With r2SCAN+rVV10 on rescaled PBEsol geometries, we obtain for the densely packed steps that alternate between A and B on the (0001) facet of hexagonal Ru in P63/mmc (non-reconstructed (01-16) vicinal with single-height steps separating terraces of width 7.0 Å, per-step average over the alternating pair) (remark: such dipoles came out smaller than the few measured ones) a step dipole moment per period (positive if it lowers the work function) of 0.207 D. With RPBE on rescaled PBEsol geometries, we obtain for the [1-12] step on the (110) surface of cubic Cu in Fm-3m (no reconstruction, monolayer-high, from the (13 11 -1) vicinal surface with 12.4 Å wide terraces) (remark: rough, as it depends on the slab's thickness; such dipoles came out smaller than the few measured ones) a step dipole moment per period (positive if it lowers the work function) of 0.027 D.